Simulation summary

| compound | space group | case | functional | remark | Br–O nearest-neighbour bond length for charge +3 [Å] | Br displacement from the ideal lattice site, charge state +3 [Å] | Br–Al nearest-neighbour bond length for charge +1 [Å] | Br displacement from the ideal lattice site, charge state +1 [Å] | Br–Al nearest-neighbour bond length for charge -1 [Å] | Br displacement from the ideal lattice site, charge state -1 [Å] |
|---|---|---|---|---|---|---|---|---|---|---|
| MgAl2O4 spinel | Fd-3m | Br on O's site | DD-RSH-CAM | this charge state isn't settled | 2.52 | 0.79 | 2.39 | 0.53 | 2.45 | 0.40 |